Q: What does SCAN+rVV10 give for In3Al2NSb4 (No. 160) (remark: doubtful: it includes the strain energy of another functional's geometry)?
A: The formation energy is -0.03 eV/atom.

Task: estimate the HSE06 result for CdBi2PbO6 (No. 146) (remark: without LO-TO splitting).
Answer: highest zone-center phonon frequency 579 cm-1